Simulation summary

Q: What does r2SCAN+rVV10 give for a Rh-for-Al substitution (RhAl) in ordered AlSb0.75As0.25 (space group P-43m) (an ordered alloy)?
A: The distance from the Rh atom to its nearest neighbour, As (charge +1) is 2.44 Å and the displacement of the Rh atom from the lattice site (charge +1) is 0.17 Å.